Simulation summary

CrIrSe (space group Cmcm) by HSE06+D3(BJ) -> theoretical energy gap 0.00 eV
Hg₄Se₂STe (space group Pm), lattice fixed to that of Cd₄Se₂STe by r²SCAN -> theoretical energy gap 0.00 eV